* Cs2LiVF6 (C2/m): HSE06 calculated smallest direct gap 3.62 eV
* Cs₃TaS₄ (Pnma, #62): r²SCAN+rVV10 calculated smallest direct gap 3.28 eV, calculated energy gap including spin-orbit interaction 3.25 eV
* Ca₇Mg₂N₆ (C2/m, #12): HSE06 calculated smallest direct gap 2.18 eV, calculated energy gap including spin-orbit interaction 2.12 eV
* LiTeO₂Br (P2₁/m, #11): HSE06 calculated smallest direct gap 3.88 eV, calculated energy gap including spin-orbit interaction 3.43 eV, calculated minimum direct band gap with spin-orbit coupling 3.79 eV
* Sr₂LuOsO₆ (P2₁/c, #14): HSE06 calculated smallest direct gap 2.36 eV
* PrTaO4 (P21/c): HSE06 (remark: 4f levels left out) calculated smallest direct gap 5.30 eV, calculated energy gap including spin-orbit interaction 5.12 eV, calculated minimum direct band gap with spin-orbit coupling 5.21 eV
* Li2PbZnO4 (P2/m): HSE06 calculated smallest direct gap 2.60 eV, calculated energy gap including spin-orbit interaction 2.63 eV, calculated minimum direct band gap with spin-orbit coupling 2.63 eV
* Li₂CeSc₂Se₆ (C2/m, #12): HSE06 calculated smallest direct gap 1.98 eV, calculated energy gap including spin-orbit interaction 1.76 eV
* Na₃Bi₂ScTe₆ (C2/m, #12): r²SCAN+rVV10 calculated smallest direct gap 1.84 eV, calculated energy gap including spin-orbit interaction 1.08 eV
* C₁₄H₁₂CoN₄O₅ (C2/m, #12): r²SCAN+rVV10 calculated smallest direct gap 0.68 eV
* SrGe3Se4 (Pm): HSE06 calculated smallest direct gap 0.89 eV, calculated energy gap including spin-orbit interaction 0.86 eV
* Cs4KCuO2S (P4/mmm): HSE06 calculated smallest direct gap 2.25 eV, calculated energy gap including spin-orbit interaction 2.20 eV
* C₃₀H₂₄N₄ (P1̄, #2): HSE06 calculated smallest direct gap 2.82 eV, calculated energy gap including spin-orbit interaction 2.82 eV
* Sr₄OI₆ (P6₃mc, #186): HSE06 calculated smallest direct gap 4.78 eV, calculated energy gap including spin-orbit interaction 4.57 eV, calculated minimum direct band gap with spin-orbit coupling 4.57 eV
* Fr₂PaOCl₅ (I4mm, #107): HSE06 calculated smallest direct gap 5.25 eV, calculated energy gap including spin-orbit interaction 4.95 eV, calculated minimum direct band gap with spin-orbit coupling 4.97 eV
* UHBrCl (R3m, #160): HSE06 calculated smallest direct gap 2.33 eV